First-principles data

When scheelite SrWO4 [I41/a] is calculated with r2SCANh, the magnetic moment is 0.00 μB per atom. When Tm₅Al₂Si [I4/mcm] is calculated with r²SCAN (remark: 4f moments left out), the magnetic moment is 0.00 μB per atom. When AuInTe₂ [Ibam] is calculated with r2SCAN+rVV10, the magnetic moment is 0.00 μB per atom. We ran r²SCAN on NaZnAs [P6₃/mmc] and found that its magnetic moment is 0.00 μB per atom.